Simulation summary

## ordered In0.5Ga0.5Bi (#115), lattice fixed to that of InGaSb2
BLYP results
mean density of states in a window of roughly ±0.2 eV centred on E_F: 0.126 states/eV per atom

## AgIrTi4 (#123), under 2 GPa pressure
PBEsol results
mean density of states in a window of roughly ±0.2 eV centred on E_F: 0.527 states/eV per atom

## LaPt2Zn3 (#191), lattice fixed to that of SrPt2Zn3
r2SCAN results
mean density of states in a window of roughly ±0.2 eV centred on E_F: 0.440 states/eV per atom
direction-averaged Drude plasma frequency: 5.619 eV
intraband plasma frequency ω_p (E ∥ ab): 3.887 eV
Drude plasma energy ħω_p along the c axis: 8.031 eV
directionally averaged resistivity–mean free path product: 13.04 10⁻¹⁶ Ω m²
basal-plane ρλ: 23.27 10⁻¹⁶ Ω m²

## Al3CuPd4 (#123)
HSE06 results
mean density of states in a window of roughly ±0.2 eV centred on E_F: 0.273 states/eV per atom

## IrRuSnTi (#119)
HISS results
mean density of states in a window of roughly ±0.2 eV centred on E_F: 0.222 states/eV per atom
Fermi-surface average of v_F: 7.811 10⁵ m/s

## S3Sb2Y4 (#164)
r2SCAN+rVV10 results
mean density of states in a window of roughly ±0.2 eV centred on E_F: 0.103 states/eV per atom

## CaCuIr (#74), lattice fixed to that of CaIrPd
LAK results
mean density of states in a window of roughly ±0.2 eV centred on E_F: 0.676 states/eV per atom

## BaCo2GeP (#107)
r2SCAN+rVV10 results
mean density of states in a window of roughly ±0.2 eV centred on E_F: 0.448 states/eV per atom